intermediate of the gas-phase silylation Pt(CH3)2(cod) + SiHCl3 → Pt(SiCl3)(CH3)(cod) + CH4, singlet, whose only reacting bonds are the old Pt-C and the new Pt-Si; cod: 1,5-cyclooctadiene; ωB97X-D3(BJ); H–C separation for the bond created by the reaction 2.47 Å; MBO(H–C) for the bond formed during the reaction 0.03
proton-transfer transition state of the gas-phase ligand exchange Ga(CH₃)₃ + CH₃C(O)OH → Ga(CH₃C(O)O)(CH₃)₂ + CH₄, via the spin-singlet route; ωB97X-D3(BJ); forming H–C bond length 1.43 Å; BO_Mayer(H–C) of the forming bond 0.46